| Crystal | Space group | System | Functional | Bulk modulus [GPa] |
|---|---|---|---|---|
| Au15AgSn4 | P4/mmm, #123 | on the lattice of Pd15AgSn4 | PET-OMat-S (machine-learned potential) | 243 |
| Gd2Pd6In | P-3m1, #164 | - | HSE06 hybrid DFT | 109 |
| Ta2Pb | I4/mmm, #139 | - | PET-OMat-S (machine-learned potential) | 138 |
| Ti5Nb4Ir | P4/mmm, #123 | on the lattice of Ti5Mo4Ir | r2SCAN meta-GGA | 202 |